Q: What does harmonic transition-state theory on optB88-vdW//rev-vdW-DF2 give for the step Ir(CH2CHCH2)(CO)3* + H* → Ir(CO)3* + CH3CHCH2* on Ir(211) with a preadsorbed H coverage of 5.5 nm⁻² (1.82 nm² cell) (remark: the same calculation in rev-vdW-DF2 missed its lab check on clean surfaces' barriers; an adsorbed state may be short-lived; it may split as it lands; only an estimate, as no saddle converged; may be too fast, as any rise to the separated fragments isn't counted)?
A: The log10 of the forward rate constant in s⁻¹ at 200 °C, per site at unit coverages is 5.9, the log10 of the forward rate constant in s⁻¹ at 300 °C, per site at unit coverages is 7.0 and the log10 of the forward rate constant in s⁻¹ at 400 °C, per site at unit coverages is 7.8.